cubic perovskite CsCdF₃, ε_[001] = +2.4%, uniaxial
functional: GLLB-SC
electron band mass: 0.48 m₀

monoclinic AlScGa₆N₈ [No. 12]
functional: r2SCAN
electron band mass: 0.23 m₀

rhombohedral In₄Al₃P₇ [No. 160]
functional: PBE
electron band mass: 0.11 m₀

Sc2InAlN4 [Cm]
functional: r2SCAN+D3(BJ)
electron band mass: 0.53 m₀

Ge8SSe7 [Cm], +2.4% biaxial strain in the (001) plane, other dimensions held
functional: optB88-vdW
electron band mass: 0.27 m₀

tetragonal AlAsO₄ [No. 113]
functional: PBE
electron band mass: 0.33 m₀

monoclinic GaAl₂PAs₂ [No. 8], (001) plane strained biaxially by -1.5%
functional: PBEsol
electron band mass: 0.33 m₀

monoclinic In₂GaAlO₆ [No. 8], under +4.5% shear between [100] and [010]
functional: optB88-vdW
electron band mass: 0.19 m₀

TaVO5 [Pm]
functional: PBE
remark: doubtful
electron band mass: 1.02 m₀

monoclinic InGaAl₂O₆ [No. 8]
functional: MS2
electron band mass: 0.31 m₀

MgZn3Se2Te2 [P3m1], +1.6% biaxial strain in the (0001) plane
functional: PBEsol
electron band mass: 0.14 m₀

MgGeZnO3 [P3m1]
functional: PBEsol
electron band mass: 1.40 m₀

tetragonal Ba₂ZnH₆ [No. 139]
functional: r2SCAN
electron band mass: 0.46 m₀

monoclinic Ga₅AlP₆ [No. 8], (001) in-plane biaxial strain of +2%, no out-of-plane cell relaxation
functional: PBE
electron band mass: 0.16 m₀

tetragonal Ba₂SrSn₃O₉ [No. 123]
functional: vdW-DF-cx
electron band mass: 0.15 m₀

tetragonal CdZnTe₂ [No. 115]
functional: PBE
electron band mass: 0.07 m₀

Li2TaNbO6 [R-3]
functional: r2SCAN
electron band mass: 0.65 m₀

trigonal Ga₃PAs₂ [No. 156], 4 GPa
functional: GLLB-SC
electron band mass: 0.18 m₀

AgMgHBr2 [Pmmm]
functional: PBE
electron band mass: 0.33 m₀

TaNbO5 [P2/m], +1.5% biaxial strain in the (001) plane, other dimensions held
functional: PBEsol
remark: doubtful
electron band mass: 0.42 m₀

demicheleite-(Br) (BiSBr)
functional: LDA
electron band mass: 0.36 m₀

rutile SnO₂, (001) plane strained biaxially by +2%
functional: WC
electron band mass: 0.15 m₀
observed: unstrained SnO2 (P42/mnm): electron mass 0.3 m_e (density-of-states)

LaLuAl2O6 [R32]
functional: PBE
electron band mass: 1.69 m₀

InGaO3 [R-3]
functional: PBEsol
electron band mass: 0.18 m₀